Tl3VSe4 (I-43m)
functional: DFT-r2SCAN
V/N: 30 Å³/atom

La2Ac2N2Te3 (C2/m)
functional: r2SCANh
V/N: 31 Å³/atom